First-principles data

Task: estimate the BEEF-vdW on rescaled rev-vdW-DF2 geometries result for the Ti₅Si₃(0001) slab with one Ru atom substituted at the Si site 5.1 Å below its Si/Ti-terminated surface (remark: the same calculation in rev-vdW-DF2 missed its lab check on pure metals; run without spin, though it may be magnetic).
Answer: substitution energy (Ru taken from solid Ru, Si returned to solid Si) 1.68 eV

Q: What does optB88-vdW//rev-vdW-DF2 give for the reaction CH3NCHC(CH2)OH* → CH3NCHC(CH2)O* + H* on Ni/Si-terminated NiSi(010) (axes b < a < c) (remark: the same calculation in rev-vdW-DF2 missed its lab check)?
A: The activation barrier from the adsorbed reactant is 0.32 eV and the energy of the transition state relative to the gas-phase reactant is -2.36 eV.

Q: What does r²SCAN+rVV10//rev-vdW-DF2 give for Ir(acac)(CO)₂(a) → Ir(CH₃C(O)CC(CH₃)O)(CO)₂(a) + H(a) over Ir(211) with 2.2 nm⁻² of preadsorbed Si (1.82 nm² cell, acac: acetylacetonate) (remark: the same calculation in rev-vdW-DF2 missed its lab check on clean surfaces' barriers; it binds differently on the clean surface)?
A: The energy of the transition state less that on the clean surface, both relative to the gas is 0.67 eV.

Task: estimate the PBEsol on r²SCAN geometries result for one impact of a neutral 50 eV Ar atom on bare TiN(100) (incident at 75° from the normal, on a line that passes 1.24 Å from N at the top and 1.97 Å from Ti 0.2 Å below the top, slab at 0 K, at the moment of the greatest force on the projectile) (remark: not checked against measurements; one trajectory, not a mean).
Answer: potential energy (relative to the slab at rest and the projectile far away) 4.59 eV

Task: estimate the RPBE on rescaled r²SCAN geometries result for the H-O pair (interstitial H and interstitial O) in rhodium metal in Fm-3m (108-site supercell, 3.26 Å apart, sharing 1 host neighbour, H beside 6 Rh, O beside 4 Rh) (remark: not checked against measurements).
Answer: binding energy (positive if they attract) -0.026 eV

Q: What does LDA on r²SCAN+rVV10 geometries give for (0001)-oriented wurtzite Zn₀.₆₇Mg₀.₃₃O between shorted (110)-oriented tungsten electrodes (8 cation planes thick, ordered alloy with zigzag chains of the rarer cation, bcc W strained to fit the film, single domain) (remark: not checked against measurements; the electrode is strained by up to 5.7%; an interface reacted; carriers spilled into the film in r2SCAN+rVV10, so barriers and fields reflect a pinned band edge, not the interface)?
A: The out-of-plane electric field in the film (negative if it opposes the polarization) is 3.2 MV/cm.

Q: What does r²SCAN+rVV10//rev-vdW-DF2 give for the reaction AlH(CH3)2* → Al(CH3)2* + H* on Al-terminated RuAl(100) precovered with 1.9 chd per nm² (1.61 nm² cell, chd: 1,3-cyclohexadiene) (remark: the same calculation in rev-vdW-DF2 missed its lab check on clean surfaces' barriers; the program warned about an electronic state)?
A: The activation barrier from the adsorbed reactant is 1.26 eV, the reverse activation barrier from the separately adsorbed products is 0.77 eV and the energy of the transition state relative to the gas-phase reactant is -1.07 eV.

Q: What does ωB97X-D3(BJ) give for gaseous SeH(OSiMe3)⁻ (doublet, anion of: hydrido(trimethylsiloxo)selenium)?
A: The zero-point energy is 3.286 eV.

Task: estimate the r²SCAN+rVV10 result for the reaction Mg-O + H2 → Mg-H + H-O of one molecule with one Mg-O bond in glassy MgSiO₃ (at one 2.02 Å bond picked for a low product, with the attacked Mg bonded to 5 O, and the leaving O to 1 Si and 2 Mg at angles of 91° and 137° to the bond, at the transition state) (remark: a learned potential made the glass; other bonds change too).
Answer: imaginary wavenumber with the rest of the glass held still 238 cm-1, distance from the attacked Mg to the leaving O 2.70 Å, distance from the attacked Mg to the molecule's attacking H 2.00 Å, distance from the molecule's attacking H to the transferred H 1.93 Å and distance from the leaving O to the transferred H 1.00 Å

Q: What does DFT-HSE06 give for the tellurium–platinum complex (Te(Si)–Pt(Si)) in diamond cubic silicon (charge +1, spin 1/2, about Cs symmetry, nucleus: Si with 4 Si at 2.35 to 2.37 Å, 5.97 Å from the atom with the most spin, mean of 2 alike) (remark: the isotropic part lacks core polarization)?
A: The principal ²⁹Si hyperfine value (smallest in size) is -14.7 MHz, the principal ²⁹Si hyperfine value (middle in size) is -15.1 MHz and the principal ²⁹Si hyperfine value (largest in size) is -23.1 MHz.

Task: estimate the PBEsol ΔSCF on r²SCAN geometries result for magnesium-site scandium in rock-salt magnesia (charge +1, atom: Mg with 6 O at 2.07 to 2.14 Å, 3.0 Å from the defect) (remark: such values missed their lab check, which had only other elements; the frozen core may make Mg's shifts 10 to 20% too large).
Answer: core-level Mg 2p binding-energy shift (relative to the perfect crystal) 0.44 eV

Q: What does DFT-r2SCAN give for Ge on Ga's site with added H near the interface of Si3N4 on the polar faces of GaN (3.2 Å into the GaN from interface 1, the Ga face, (0001), of GaN against Si3N4) (remark: one site in one model; a metastable level in HSE06; the passivant doesn't stay bonded at the defect; its depth differs with its charge; the same calculation in HSE06 missed its lab check)?
A: The transition level above valence band of GaN (+2/+1) is 1.91 eV and the transition level above valence band of GaN (+1/0) is 1.94 eV.

Task: estimate the r²SCAN+rVV10 result for the reaction Si-O + HCl → Si-Cl + H-O of one molecule with one Si-O bond in amorphous SiO2 of low density (at one 1.62 Å bond picked for a low transition state, with the attacked Si bonded to 4 O, and the leaving O to 2 Si at an angle of 129° to the bond) (remark: not checked against measurements; the glass is a bond-switching model).
Answer: energy of the molecule beside the bond before it reacts (relative to the free gas and the empty glass) -0.34 eV

Q: What does RPBE give for substitutional beryllium in cobalt in Fm-3m (remark: this method missed its lab check)?
A: The relaxation volume is -3.0 Å³, the slope of the formation energy with tensile biaxial strain in the (111) plane is 51 meV/% and the slope of the formation energy with tensile strain under uniaxial stress along [100] is 9 meV/%.

Q: What does rev-vdW-DF2//r²SCAN+rVV10 give for Zr(NEtMe)4 adsorbed on Si0.5Ge0.5(100), with OH on each dimer's Si and H on its Ge, on alternate sides of the row (coverage 0.41 per nm², intact) (remark: not checked against measurements; one random arrangement of the alloy; at best metastable, as a reacted form is lower in r2SCAN+rVV10)?
A: The adsorption energy (negative if bound) is -0.93 eV.

Task: estimate the DD-RSH-CAM result for lithium-site scandium in ferroelectric LN.
Answer: distance from the Sc atom to its nearest neighbour, O (charge +2) 2.06 Å, displacement of the Sc atom from the lattice site (charge +2) 0.00 Å, distance from the Sc atom to its nearest neighbour, O (charge +1) 2.05 Å and displacement of the Sc atom from the lattice site (charge +1) 0.03 Å